With DFT (PBEsol), we obtain for Bi substituting for Ag in chalcopyrite AgAlS2 (I-42d) (1 in 8) a substitution energy of 2.09 eV.